Simulation summary

When nitrogen at the oxygen position in monoclinic gallium sesquioxide (neutral paramagnetic center (1 unpaired electron) on the threefold O site shared by two Ga-centered tetrahedra) is calculated with r²SCAN, the N-Ga bond length (2 nearest Ga atoms) is 1.88 Å, the harmonic nitrogen–gallium stretch constant for the 2 closest gallium atoms is 13.6 eV/Å², the d(N–Ga) for the 3rd nearest Ga atom is 1.95 Å and the spring constant for stretching between nitrogen and the 3rd closest gallium atom is 9.0 eV/Å².